DFT results

[evGW0@PBEsol] Ag2BiSbO4 (space group C2, monoclinic), on the lattice of K2BiSbO4: theoretical lowest direct band-gap energy E_dir = 2.324 eV
[SevenNet-0 (machine-learned potential)] Pb3In2O6 (space group I4/mmm, tetragonal) (remark: without LO-TO splitting): maximum zone-center phonon frequency (no LO-TO splitting) = 550 cm⁻¹
[r²SCAN] Nb3Al4 (space group I4/mmm): DOS within ~0.2 eV of E_F = 0.675 states/eV per atom
[GGA-PBEsol] Sc2FeGa4Sn2 (space group I4/mmm) (remark: without LO-TO splitting): maximum zone-center phonon frequency (no LO-TO splitting) = 289 cm⁻¹
[PET-MAD-S 1.6 (machine-learned potential)] MgTiGa2 (space group P4/mmm, tetragonal): volume = 16.3 Å³ per atom
[r²SCAN+D3(BJ)] MnPtO4 (space group C2/m, monoclinic): formation energy from the elements = -1.24 eV/atom
[r²SCAN] AgVF6 (space group R-3, rhombohedral): formation energy from the elements = -2.56 eV/atom
[r²SCAN] Ta8Co2AlGa (space group P422), -2% biaxial strain in the (001) plane: lattice strain Δd/d_0 of the (001) planes = 1.253 %
[LDA] Co3CuInBi (space group P3m1, trigonal) (remark: doubtful: it includes the strain energy of another functional's geometry): formation energy from the elements = 0.35 eV/atom
[HSE] V2MoTe6 (space group P-6m2, hexagonal) (remark: doubtful): theoretical E_gap = 0.46 eV
[optB88-vdW] ordered W0.75Mo0.25Se1.5Te0.5 (space group Pmm2, orthorhombic), +6.75% shear strain between [010] and [001]: electron effective mass m* = 0.62 m_0
[LDA] Ta4SnC2Te (space group P-6m2, hexagonal): theoretical E_gap = 0.00 eV
[r²SCAN] InCuFe2S4 (space group I-42m, tetragonal): DOS within ~0.2 eV of E_F = 0.250 states/eV per atom, maximum site-projected spin moment = 3.091 Bohr magnetons
[SevenNet-l3i5 (machine-learned potential)] InGaNSb (space group P3m1, trigonal) (remark: without LO-TO splitting): maximum zone-center phonon frequency (no LO-TO splitting) = 398 cm⁻¹
[r²SCAN] MnFe3Co3Pt (space group Pmm2): DOS within ~0.2 eV of E_F = 0.550 states/eV per atom, spin polarization around the Fermi energy = -52.00 %, maximum site-projected spin moment = 3.439 Bohr magnetons
[rVV10] TiSn3SSe7 (space group P3m1, trigonal), at 3 GPa: volume = 23.8 Å³ per atom
[MACE-MPA-0 (machine-learned potential)] Na4SnP2 (space group R-3m, rhombohedral): elastic stiffness coefficient c44 = 10.68 GPa, ν_H = 0.295, longitudinal wave speed c_L in a polycrystal = 4.330 km/s, polycrystalline shear wave velocity = 2.336 km/s, θ_D from elastic constants = 256.6 K
[HSE] TaZn (space group P4/nmm, tetragonal) (remark: doubtful: it includes the strain energy of another functional's geometry): formation energy from the elements = 0.19 eV/atom
[PET-OMAD-S (machine-learned potential)] ordered In0.2Al0.8P0.8Sb0.2 (space group R3m, rhombohedral), +1% biaxial strain in the (0001) plane: strain energy = 2.092 meV atom⁻¹, mean in-plane stress σ_∥ (positive = tensile) = 1.415 GPa
[GGA-PBEsol] Cs2SeCl2Br4 (space group I4/mmm, tetragonal): formation energy from the elements = -1.19 eV/atom
[GGA-PBEsol] Au2CuTiTe4 (space group I-42m, tetragonal): wavenumber of the lowest-lying optical phonon at the Brillouin zone centre (negative if imaginary) = 17.34 cm⁻¹
[TPSS] FeB (iron monoboride) (space group Cmcm, orthorhombic): magnetic moment per atom = 0.72 μB per atom [experiment: FeB (Pnma): saturation moment per atom 0.56 μB (extrapolated to 0 K)]
[PBE0] Cu2ZnSiTe4 (space group Ama2, orthorhombic): median of the optical transition energies = 5.236 eV
[GGA-PBEsol] Ag2HgGeO4 (space group Fmm2, orthorhombic): volume = 14.9 Å³ per atom